{"compound": "am-InGaZnO4", "system": "Ga atom (with a share of the trapped electrons; neighbours O at 1.92, 1.94 and 1.94 Å; nearest metal Zn at 2.48 Å; 3.1 Å from the defect) at interstitial H (charge -1; as a hydroxyl; nearest metals Ga at 2.4 Å, Ga at 2.5 Å, Zn at 2.8 Å, Ga at 2.9 Å and Ga at 3.1 Å)", "method": "r2SCAN ΔSCF", "remark": "not checked against measurements; a learned potential made the glass; metals trap two of the electrons, and in HSE06 such forms are almost never as stable as charge +1; without the cell's charged background, about 0.2 eV higher per unit of positive charge", "XPS chemical shift ΔE_b of the Ga 2p level relative to its mean in the defect-free film [eV]": -0.60}